BaNi2Al2 [C2/m] | DFT (PBEsol) | electronic DOS in a window of about ±0.2 eV centered on the Fermi energy 0.601 states/eV per atom | intraband plasma frequency ω$_{p}$ (isotropic average) 3.838 eV | ρ × λ (directional average) 15.62 10⁻¹⁶ Ω m²